MnVO4 (C2/c) / r²SCAN+U / ρ 3.86 g/cm^3 / decomposition energy (negative if stable) 0 meV per atom
orthorhombic ordered Rb0.25K0.5Li0.25Ge0.75Si0.25 (#31) / r2SCAN / ρ 2.81 g/cm^3 / decomposition energy (negative if stable) 27 meV per atom / crystal binding energy relative to isolated atoms 2.80 eV/atom
rhombohedral TiWC2 (#166) / r2SCAN / ρ 10.42 g/cm^3 / decomposition energy (negative if stable) 110 meV per atom / crystal binding energy relative to isolated atoms 7.47 eV/atom / density of states at the Fermi level 0.29 per eV per atom
orthorhombic Sr3LaWN5 (#63) / r2SCAN / ρ 5.56 g/cm^3 / decomposition energy (negative if stable) 260 meV per atom / crystal binding energy relative to isolated atoms 5.12 eV/atom
Mn3AlAs3 (Cm) / r²SCAN+rVV10 / ρ 5.32 g/cm^3 / decomposition energy (negative if stable) 38 meV per atom / crystal binding energy relative to isolated atoms 3.76 eV/atom / density of states at the Fermi level 0.22 per eV per atom
MnTi3N3 (P4/nmm) / r2SCAN / ρ 5.68 g/cm^3 / decomposition energy (negative if stable) 34 meV per atom / crystal binding energy relative to isolated atoms 6.15 eV/atom / density of states at the Fermi level 0.44 per eV per atom
monoclinic Co2Pd7Te6 (#5) / r2SCAN / ρ 8.56 g/cm^3 / decomposition energy (negative if stable) 67 meV per atom / crystal binding energy relative to isolated atoms 3.72 eV/atom / density of states at the Fermi level 0.38 per eV per atom
orthorhombic FeScSe3 (#42) / r²SCAN+rVV10 / ρ 4.68 g/cm^3 / decomposition energy (negative if stable) 52 meV per atom / crystal binding energy relative to isolated atoms 4.57 eV/atom
rhombohedral TiVN2 (#166), non-spin-polarized / r2SCAN / ρ 5.83 g/cm^3 / crystal binding energy relative to isolated atoms 6.29 eV/atom / density of states at the Fermi level 0.539 per eV per atom
tetragonal MgHf (#129), non-spin-polarized / r2SCAN / ρ 7.49 g/cm^3 / crystal binding energy relative to isolated atoms 4.04 eV/atom / density of states at the Fermi level 0.376 per eV per atom
hexagonal Ta2Fe3Cu (#194) / r2SCAN / ρ 12.35 g/cm^3 / crystal binding energy relative to isolated atoms 5.67 eV/atom / density of states at the Fermi level 0.764 per eV per atom
trigonal Cr4Zr3Se12 (#143) / r²SCAN+rVV10 / ρ 5.54 g/cm^3 / crystal binding energy relative to isolated atoms 4.60 eV/atom / density of states at the Fermi level 0.043 per eV per atom
orthorhombic CuFeSc2O6 (#59) / r²SCAN+U / ρ 4.60 g/cm^3
triclinic AuSnF3 (#2) / r²SCAN+rVV10 / ρ 8.32 g/cm^3 / decomposition energy (negative if stable) 74 meV per atom / crystal binding energy relative to isolated atoms 4.03 eV/atom / density of states at the Fermi level 0.09 per eV per atom
YPt (Pm-3m) / r2SCAN / ρ 11.17 g/cm^3 / decomposition energy (negative if stable) 77 meV per atom / crystal binding energy relative to isolated atoms 6.18 eV/atom / density of states at the Fermi level 0.50 per eV per atom
monoclinic SrLa2MnO6 (#9) / r²SCAN+U / ρ 5.86 g/cm^3 / decomposition energy (negative if stable) 58 meV per atom